DFT results

hybrid DFT (HSE06) gives a neutral native O interstitial in argyrodite Li$_6$PO$_5$Br (52-atom cell, chemical potentials of the pure elements) (remark: doubtful: it includes the strain energy of another functional's geometry) a formation energy of 4.59 eV.

DFT (PBEsol) predicts that a neutral vacant Au site (site 3 of 3) in Au4 Ga1 La2 Si3 (No. 115) (30-atom cell, chemical potentials of the pure elements) has a formation energy of 1.79 eV.

DFT (r2SCAN) predicts that a neutral vacant Ga site in Ga2 Mo1 Ni9 (No. 123) (48-atom cell, chemical potentials of the pure elements) has a formation energy of 3.03 eV.

r2SCAN+D3(BJ) gives a neutral Ag vacancy in Pd2AgCuIn (R3m) (35-atom cell, from the pure elements) (remark: doubtful: it includes the strain energy of another functional's geometry) a formation energy of 1.60 eV.

SevenNet-0 (machine-learned potential) gives a neutral vacant Zn site in cubic antiperovskite Fe$_3$ZnC (35-atom cell, chemical potentials of the pure elements) a formation energy of 1.86 eV.

DFT (r2SCAN) predicts that a neutral vacant Ti site (next to 6 Ge, 3 Ni and 1 Pt) in Ge3 Ni1 Pt2 Ti3 (No. 156) (36-atom cell, chemical potentials of the pure elements) has a formation energy of 4.70 eV.

r2SCAN+D3(BJ) predicts that a neutral Bi-on-Sb antisite (site 2 of 2) in Bi4 Sb2 Se1 Te8 (No. 156) (45-atom cell, chemical potentials of the pure elements) has a formation energy of -0.37 eV.

rVV10 predicts that neutral F in an interstitial position in arsenic(II) sulfide (No. 12) (supercell of 36 atoms, under arsenic-rich conditions) has a formation energy of -2.78 eV.

DFT (PBEsol) gives a neutral vacant In site (10-fold site) in Ba4 In6 Sr1 (No. 187) (33-atom cell, chemical potentials of the pure elements) a formation energy of 1.19 eV.

DFT (r2SCAN) predicts that a neutral vacant O site (site 3 of 3) in Fe2 K6 O5 (No. 8) (26-atom cell, chemical potentials of the pure elements) (remark: doubtful: the cell isn't fully relaxed) has a formation energy of 5.10 eV.

DFT (PBEsol) gives a neutral Cl interstitial in Fr2TaSCl5 (I4mm) (36-atom cell, from the pure elements) (remark: doubtful) a formation energy of 1.75 eV.

DFT (LDA) predicts that a neutral C vacancy (next to 4 Hf and 2 Zr) in Hf2Zr2C3 (P-1) (28-atom cell, from the pure elements) (remark: doubtful: it includes the strain energy of another functional's geometry) has a formation energy of 2.11 eV.

hybrid DFT (HSE06) gives a neutral Cl vacancy in Fr2NaFeCl6 (Fm-3m) (30-atom cell, from the pure elements) (remark: doubtful: it includes the strain energy of another functional's geometry) a formation energy of 1.41 eV.

MACE-MPA-0 (machine-learned potential) predicts that a neutral Cd-on-Zn antisite (site 3 of 3) in Cd1 Mg1 O5 Zn3 (No. 8) (30-atom cell, chemical potentials of the pure elements) has a formation energy of 1.01 eV.

hybrid DFT (HSE06) gives a neutral vacant Pt site (next to 2 Ir and 10 Pt) in Ir1 Pt7 (No. 225) (supercell of 32 atoms, under iridium-rich conditions) (remark: doubtful: it includes the strain energy of another functional's geometry) a formation energy of 0.92 eV.

DFT (r2SCAN) predicts that a neutral vacant Sc site (site 1 of 2) in In3 N8 Sc3 Y2 (No. 35) (32-atom cell, chemical potentials of the pure elements) has a formation energy of 9.13 eV.

hybrid DFT (HSE06) predicts that a neutral Mg-on-Zn antisite in Mg1 Te3 Zn2 (No. 119) (30-atom cell, chemical potentials of the pure elements) (remark: doubtful: it includes the strain energy of another functional's geometry) has a formation energy of -0.79 eV.

DFT (PBEsol) gives a neutral Ni-on-Al antisite (next to 6 Al, 4 Cu and 4 Ni) in Al4 Co1 Cu1 Ni2 (No. 99) (32-atom cell, chemical potentials of the pure elements) a formation energy of 0.64 eV.

DFT (LDA) gives a neutral vacant Ge site in Ge1 W1 Zr1 (No. 62) (24-atom cell, chemical potentials of the pure elements) (remark: doubtful: it includes the strain energy of another functional's geometry) a formation energy of 4.09 eV.

DFT (LDA) gives a neutral vacant Sb site (site 1 of 4) in Cd1 In4 Sb4 Se1 (No. 8) (30-atom cell, chemical potentials of the pure elements) (remark: doubtful: it includes the strain energy of another functional's geometry) a formation energy of 2.46 eV.

r2SCAN+D3(BJ) gives a neutral native O interstitial in Cs1 I2 K2 O1 Rb1 (No. 107) (35-atom cell, chemical potentials of the pure elements) a formation energy of -1.03 eV.

WC gives a neutral vacant Se site (next to 4 Mg) in Mg2 S1 Se4 Zn3 (No. 160) (40-atom cell, chemical potentials of the pure elements) (remark: doubtful: it includes the strain energy of another functional's geometry) a formation energy of 3.64 eV.

DFT (PBEsol) predicts that a neutral Au-on-Hf antisite in Au2 Hf1 (No. 139) (supercell of 27 atoms, under hafnium-rich conditions) has a formation energy of 2.42 eV.

hybrid DFT (HSE06) gives a neutral vacant Zn site (next to 1 Ti and 10 Zn) in Ti1 Zn6 (No. 166) (supercell of 28 atoms, under zinc-rich conditions) (remark: doubtful: it includes the strain energy of another functional's geometry) a formation energy of 0.97 eV.

OFR2 gives a neutral vacant C site in C1 Hf6 (No. 162) (supercell of 28 atoms, under carbon-rich conditions) (remark: doubtful: it includes the strain energy of another functional's geometry) a formation energy of 2.13 eV.

r2SCAN+D3(BJ)-ATM gives a neutral vacant In site (12-fold site) in In5 Rh2 (No. 12) (supercell of 28 atoms, under rhodium-rich conditions) (remark: doubtful: it includes the strain energy of another functional's geometry) a formation energy of 0.46 eV.

SevenNet-0 (machine-learned potential) predicts that a neutral vacant Pd site (site 2 of 5) in Ag3 Pd12 V1 (No. 123) (32-atom cell, chemical potentials of the pure elements) has a formation energy of 0.95 eV.

MACE-MPA-0 (machine-learned potential) gives a neutral vacant Ru site (site 4 of 4) in Al8 Co1 Cu1 Ru6 (No. 123) (32-atom cell, chemical potentials of the pure elements) a formation energy of 1.06 eV.

MS1 predicts that a neutral Au-on-Zn antisite in Au2 Mg3 Zn2 (No. 65) (28-atom cell, chemical potentials of the pure elements) (remark: doubtful: it includes the strain energy of another functional's geometry) has a formation energy of -0.96 eV.

hybrid DFT (HSE06) gives a neutral vacant Rb site (10-fold site) in Co1 O2 Rb5 Te1 (No. 123) (36-atom cell, chemical potentials of the pure elements) (remark: doubtful: it includes the strain energy of another functional's geometry) a formation energy of 1.36 eV.

DFT (LDA) gives a neutral vacant Mg site in Cu1 Ga1 Mg3 Y3 Zn1 (No. 143) (27-atom cell, chemical potentials of the pure elements) (remark: doubtful: it includes the strain energy of another functional's geometry) a formation energy of 1.92 eV.

r2SCAN+rVV10 gives a neutral S vacancy (site 2 of 4) in Hf3NbS8 (P-3m1) (36-atom cell, from the pure elements) (remark: doubtful: it includes the strain energy of another functional's geometry) a formation energy of 2.05 eV.